Computed values

Calculations on β-W with GGA-PBEsol yield a lowest zone-center optical phonon frequency (negative if imaginary) of 100.0 cm-1.
Calculations on Cd2S5SeZn4 (space group P1) (uniaxial [001] strain of +1%) with r2SCAN+SOC yield a theoretical band gap Eg of 1.96 eV.
With r2SCAN+SOC, we obtain for CdIn2LaZn (space group I-4m2) a theoretical band gap Eg of 0.00 eV.
Calculations on WMoRh2 (space group Pmmm) with r²SCAN yield an electronic density of states near the Fermi level (within about 0.2 eV) of 0.479 states/eV per atom, a Drude plasma energy ħω_p averaged over directions of 7.078 eV and a ρ0λ averaged over transport directions of 7.737 10⁻¹⁶ Ω m².
Calculations on RuIn3 (space group P42/mnm) (+1.2% biaxial strain in the (110) plane) with r²SCAN yield a mean atomic volume of 22.9 A^3/atom.
With PBEsol+DMFT, we obtain for MgMn5SSe5 (space group Cm) (on the lattice of Ca5MgSSe5) a maximum dynamically screened moment of a d shell in the paramagnetic state of 4.856 μB and an instantaneous d-shell moment (maximum over sites) of 4.871 μB.
Calculations on BIn2LaRu2 (space group P4/mmm) with r²SCAN yield a ρ(300 K) of 36.5 micro-ohm cm.
Calculations on GeS2Sb2Te2 (space group R3m) (applied [11-20]–[0001] shear of +1.2%) with r²SCAN (remark: doubtful: the gap is so narrow that the bands may be crossed or inverted) yield a theoretical minimum direct energy gap of 0.033 eV.
Calculations on Na2SSe3SnZn (space group Cm) with r²SCAN yield a mean atomic volume of 27.5 A^3/atom.
With r²SCAN, we obtain for BrF2Na (space group P63/mmc) an electron band mass of 0.84 m_0.
With GGA-PBEsol, we obtain for AgInSc2 (space group Fm-3m) (remark: without LO-TO splitting) a highest optical phonon frequency at Γ of 201 cm-1.
Calculations on YTa2Rh3 (space group P4/mmm) with LDA yield a mean atomic volume of 16.7 A^3/atom.